{"formula": "BSc3Sn", "sg": "Pm-3m, cubic", "xc": "PBEsol, Reuss's bound at 300 K", "PBEsol Reuss bulk modulus KR at 300 K [GPa]": 86}
{"formula": "Ca3NaO6Sb", "sg": "R-3c, rhombohedral", "xc": "PBEsol, Reuss's bound at 300 K", "PBEsol Reuss bulk modulus KR at 300 K [GPa]": 89}